[HSE06 on r2SCAN+rVV10 geometries] a free-standing (001) film of 6 cation layers cut from monoclinic (P21/c) HfO2, with 4 H2O taken up on each face per 26 Å² cell (remark: not checked against measurements): energy above the monoclinic bulk (space group P21/c), with H2O referenced to the free molecule at 0 K = -185.4 meV per cation
[DFT-PBEsol] H-terminated Ge(100)-(2×1) (one H per dimer atom), band of the symmetric C-H stretch of CH2 bonded to C and N (2 modes per cell) at the reacting site after the step Ge-H* + Hf(NEtMe)4 → Ge-Hf(NEtMe)3* + HNEtMe, supercell cross-section 1.3 nm² (remark: not checked against measurements; the product may have lower forms; rough, from few k-points): infrared intensity per cell, sum of the two in-plane polarizations = 230 km/mol
[r2SCAN+rVV10//rev-vdW-DF2] reaction of adsorbed AlH(CH3)2 with adsorbed TiCl4 to give adsorbed AlH(CH3)2Cl and adsorbed TiCl3 on Al-terminated γ-TiAl(110) (remark: this method puts whole depositions too far uphill; a bond is so stretched that an adsorbate may be little more than its pieces; the energy of spin polarization is rev-vdW-DF2's; the slab's lower magnetic state isn't used): ΔE of reaction with adsorbates at infinite separation = 0.33 eV
[HSE06 on r2SCAN geometries] amorphous InGaZnO4 (cooled at 270 K/ps), Zn atom (bonded to 4 O; 3.16 Å from the defect) at interstitial H (charge -1; as a hydroxyl; nearest metals Zn at 2.4 Å, Zn at 2.5 Å, Ga at 2.5 Å, Zn at 2.9 Å and Zn at 3.1 Å) (remark: such values missed their lab check; a learned potential made the glass; metals trap two of the electrons, and in HSE06 such forms are almost never as stable as charge +1): nuclear quadrupole coupling constant C_Q of ⁶⁷Zn = 13.5 MHz
[r2SCAN molecular dynamics] uncovered W(100) substrate, one impact of a neutral 15 eV He atom, incidence ⊥ surface, top-layer W 1.87 Å off the incident axis, another W 0.60 Å off it at depth 1.5 Å, slab T = 0 K, depth from the top host atom (+ below, − above) (remark: one trajectory, not a mean): substrate kinetic energy Ek at 89.5 fs = 0.33 eV
[HSE06+rVV10 on r2SCAN+rVV10 geometries] single Pb atom on freestanding 1H-MoS2 monolayer with two adjacent S vacancies in the top S layer (remark: not checked against measurements; assumes that the spin changes freely): out-of-plane diffusion barrier across the sheet from the top side, from the landing site = 6.31 eV, ΔE‡ for upward passage through the sheet, relative to the landing site on the lower face = 4.72 eV
[transition-state theory on r2SCAN+rVV10] bare Pt(111), reaction Hf(NMe2)4 → Hf(NMe2)3* + NMe2* (Hf(NMe2)4 = tetrakis(dimethylamido)hafnium) at a full inhibitor layer of aniline (bound by aniline → aniline*; 1.8 per nm²), 1.67 nm² cell, gas at 10 Pa (remark: not checked against measurements; an unconfirmed saddle; other bonds change too; the inhibitors move aside, over an unknown barrier; the product can fall back, so it assumes a further step that takes 1 s; with estimated vibrations): log10 of the net turnover frequency in s⁻¹ at 150 °C, neglecting competing reactions = -10.9, log10 of the net turnover frequency in s⁻¹ at 250 °C, neglecting competing reactions = -12.1, log10 of the net turnover frequency in s⁻¹ at 350 °C, neglecting competing reactions = -13.1
[DFT-r2SCAN] symmetrical tilt grain boundary (20-25)[1-210] in hcp ruthenium: r_max of interstitial sites (site centre to nearest nucleus) = 2.08 Å
[DFT-r2SCAN] Ir (Fm-3m, No. 225), shear plane (001), shear direction [110], remaining stresses zero (remark: past the first instability in r2SCAN): Ir–Ir distance for the most elongated Ir–Ir neighbor pair under 10.5% shear strain = 2.842 Å, Ir–Ir distance for the most elongated Ir–Ir neighbor pair under 14% shear strain = 2.892 Å, Ir–Ir distance for the most elongated Ir–Ir neighbor pair under 17.5% shear strain = 2.946 Å, Ir–Ir distance for the most elongated Ir–Ir neighbor pair under 21% shear strain = 3.004 Å
[PBEsol + Boltzmann transport] Li2RhGa (F-43m) (remark: the same calculation in r2SCAN missed its lab check): phonon-limited electrical resistivity at 295 K = 7.74 μΩ-cm, phonon-limited electrical resistivity at 373 K = 10.1 μΩ-cm, phonon-limited electrical resistivity at 673 K = 18.9 μΩ-cm
[DFT-HSE06] beta-Si3N4 (P63/m), C on N's site next to Ge on Si's site, charge 0, spin 1/2, on the N site with 3 Si at a mean 1.73 Å, about Cs symmetry, nucleus: N with 3 Si at 1.73 Å, 2.85 Å from the atom with the most spin, mean of 2 alike: principal component of A(¹⁴N) with the smallest absolute value = 1.61 MHz, intermediate-magnitude principal value of the ¹⁴N hyperfine tensor = 1.65 MHz, ¹⁴N HFC tensor principal value of greatest magnitude = 4.47 MHz, part of the ¹⁴N hyperfine constant a_iso due to core-electron spin polarization = -0.72 MHz
[B2GP-PLYP-D3(BJ)//ωB97X-D3(BJ)] the gas-phase dissociative ionization e⁻ + Sn(SiH3)2 → Sn(SiH3) + SiH3⁺ + 2 e⁻ (remark: not checked against measurements): thermochemical threshold at 0 K = 10.25 eV
[r2SCAN with semicore states] amorphous In-Ga-Zn oxide (In:Ga:Zn = 2:2:1), Zn atom (bonded to 4 O at 1.85 to 2.13 Å), defect-free, quenched sample 6 (remark: such values missed their lab check; a learned potential made the glass): nuclear quadrupole coupling constant C_Q of ⁶⁷Zn = -32.0 MHz
[ωB97M-V//r2SCAN+rVV10] PH3 on a fluorinated rutile SnO2(110) slab with 4.7 terminal and 4.7 bridging F per square nanometre, non-dissociative adsorption, θ = 0.78 nm⁻² (remark: not checked against measurements; depends on the slab's thickness; at best metastable, as a reacted form is lower in r2SCAN+rVV10): Ead (negative values indicate attraction to the surface) = -0.30 eV
[DFT-r2SCAN] amorphous mixed oxide of indium, gallium and zinc in the atomic proportions 5:1:3, O atom (bonded to 3 In and 1 Zn; 2.98 Å from the defect) at an O vacancy holding two H (charge 0; as two H on metals; the missing O was bonded to 3 In and 1 Zn; nearest metals In at 2.0 Å, In at 2.5 Å, Zn at 2.5 Å, In at 2.7 Å and In at 2.8 Å) (remark: such values missed their lab check; a learned potential made the glass; includes a lasting rearrangement of the glass): ¹⁷O QCC (C_Q) = 1.81 MHz, ηQ = 0.82
[B3LYP-D4/C-PCM with 12 explicit outer waters] [Au(C2H3O2)(H2O)] (solvent: water), linear, singlet, ligand bound by 1 carboxyl O; ligand, in any protonation state: acetate: mean coordination bond length ⟨Au–O(carboxyl)⟩ = 2.038 Å, average gold–water bond length = 2.058 Å, number of H-bonds donated to outer-shell waters = 2, nHB accepted from outer-shell waters = 4
[B3LYP-D4/C-PCM] Ge-H bond cleavage in Ge(GeH3)2(SiH3)-H (SiGe cluster model) by aqueous OH⁻, direct reaction in 1 M etchant without forming an adduct, 3 extra explicit solvent waters (remark: this method missed its lab check; ωB97M-V's barriers for Ge and SiGe are far above those from measured etch rates): free energy rise between the two structures that determine the ωB97M-V barrier (25 °C) = 126.3 kJ mol⁻¹
[RPBE//rev-vdW-DF2] N loss from CH3N* to give CH3* and N* on N-terminated ε-TaN(10-11): activation energy from the adsorbed reactant = 1.50 eV
[r2SCAN+rVV10] 0.5 ML O(3-fold hollow)/Mo(110)-(2×1), Si atom (in C3H9Si; bonded to 3 C, and to O of the surface) of reacted SiHMe3 (split into C3H9Si (on O) and H (on Mo)), adsorbate coverage of 0.89 per nm² (remark: other products may be lower): smallest bonded Si–C distance = 1.85 Å, longest Si–C bond = 1.86 Å, adsorbate–surface Si–O bond length = 1.71 Å, height along the surface normal, measured from the adsorbate-free slab's topmost heavy atom = 2.0 Å
[optB88-vdW//rev-vdW-DF2] SiHF3 adsorbed on Si-terminated t-WSi2(112) (remark: the same calculation in rev-vdW-DF2 missed its lab check): adsorption energy, with more negative values meaning stronger binding = -0.29 eV, formation energy taking HF(g), SiH4(g) and H2(g) as reference states = -4.36 eV
[ωB97M-V/SMD//B3LYP-D4] HF-mediated Si–N bond breaking with H3O⁺ participation in the Si(NH2)3-N(SiH3)2 cluster model of SiN_x in aqueous media, extra explicit H2O: 3, etchant: 1 mol/L, preassociated, mechanism: associative (remark: this method missed its lab check): E_elec(RC) rel. to isolated reactants = -95.8 kJ mol⁻¹, ΔE‡_el (separated reactants → TS1, Si-O bond formation) = -87.7 kJ mol⁻¹, electronic energy of intermediate 1 (adduct) referenced to the infinitely separated reactants = -121.2 kJ mol⁻¹, electronic energy ΔE of the second TS (transfer of 2 H) measured from the separated reactants = -116.4 kJ mol⁻¹, electronic energy of the adduct intermediate IM2 with respect to the separated reactants = -169.2 kJ mol⁻¹, electronic energy of TS3 (H transfer) relative to the separated reactants = -166.1 kJ mol⁻¹
[rev-vdW-DF2] Al/Ni-terminated NiAl(110) with one Ni atom 2.1 Å below the surface replaced by Pt (remark: this method missed its lab check on pure metals): substitution energy of Pt for Ni relative to solid Pt and ferromagnetic bulk Ni = -0.59 eV, segregation energy relative to the equivalent site 4.2 Å below the surface (negative if this site is favored) = -0.14 eV
[DFT-PBEsol] wurtzite Al0.75Sc0.25N with Y on 2.08% of the cation sites, stress-free, one quasi-random Al35Sc12YN48 cell (remark: the same calculation in r2SCAN+rVV10 missed its lab check): square of the thickness-mode electromechanical coupling factor kt = 17.8 %
[PBE0-D3(BJ)//ωB97X-D3(BJ)] prereaction complex for the ligand exchange RhF6(g) + AlH(CH3)2(g) → RhHF5(g) + Al(CH3)2F(g), 2S + 1 = 4 (remark: not checked against measurements): enthalpy relative to the separated reactants at 298 K = -343.8 kJ mol⁻¹
[scalar-relativistic ωB97M-V] an isolated pair of neutral Ta atoms, lowest electronic state found, head-on collision, by centre-of-mass energy (remark: not checked against measurements): classical turning point at 300 eV = 0.970 Å, classical turning point at 1000 eV = 0.751 Å, classical turning point at 3000 eV = 0.573 Å
[transition-state theory on ωB97M-V//PBE0-D3(BJ)] gas-phase reaction In(OiPr) → In(OH) + propene (remark: not checked against measurements): log10 k∞ (s⁻¹) at 200 °C = -15.3, log10 k∞ (s⁻¹) at 300 °C = -10.3, log10 k∞ (s⁻¹) at 400 °C = -6.7
[ωB97M-V//ωB97X-D3(BJ)] gaseous Ni(tmeda)Cl2, tmeda: tetramethylethylenediamine: ground-state spin multiplicity = 3
[ωB97M-V/C-PCM//B3LYP-D4] Si-Si bond scission (Si cluster model: Si(SiH3)2(OH)-SiH3, etchant: 2 × HF, solvent: water), extra explicit H2O: 3, etchant: 1 mol/L, preassociated, mechanism: associative (remark: this method missed its lab check): effective activation Gibbs energy at 25 °C (maximum rise above the lowest preceding minimum, reactants included) = 118.0 kJ mol⁻¹, log10 of the reaction rate per bond in 1/s from the Eyring equation at 25 °C with the preassociated etchant complex at 1 M = -7.9
[scalar-relativistic r2SCAN] neutral Ca atom interacting with a neutral Sb atom in vacuum, screened-to-unscreened ratio of the internuclear potential, for the lowest state found (remark: not checked against measurements): φ(r = 2 Å) = 0.000421, φ(r = 2.2 Å) = 0.000106, φ(r = 2.4 Å) = -8.73e-05, φ(r = 2.6 Å) = -0.000215
[DFT-HSE06] an O vacancy in amorphous Ga-Zn oxide (Ga:Zn = 1:2), mean over samples (remark: a learned potential made the glass; not checked against measurements): activation energy for long-range migration out of the deepest trap site, charge +2 = 1.56 eV
[HSE06-D3(BJ)//r2SCAN+rVV10] bare bixbyite In2O3(111), reaction In* + 3 HCl(g) + CH3CN(g) → In vacancy holding 3 H + InCl3(CH3CN)(g) at a top In atom (originally bonded to 5 O), 1.78 nm² cell (remark: not checked against measurements; the last uptake includes an O atom's return to its site): overall energy of reaction per atom etched = -2.37 eV
[scalar-relativistic PBE0] neutral Na atom interacting with a neutral Ar atom in vacuum, CM-frame energies, classical scattering off the repulsive wall of the lowest electronic state found (remark: not checked against measurements): σm at 100 eV = 2.84 Å², σm at 300 eV = 1.45 Å², σm at 1000 eV = 0.669 Å², σm at 3000 eV = 0.268 Å²